Calculated properties

The (1 1 1) facet of Ni$_{2}$Zn$_{3}$Si (#227) was studied in the study of adsorption in the RPA (on RPBE's orbitals and structures), where its energy of CO on one atom less that at its best other site, in the RPA equals 0.01 eV.
Within the study of adsorption in the RPA (on RPBE's orbitals and structures), the (0001) surface of CaNi3AgB (P6/mmm) is found to have an energy of CO on one atom less that at its best other site, in the RPA of -0.10 eV.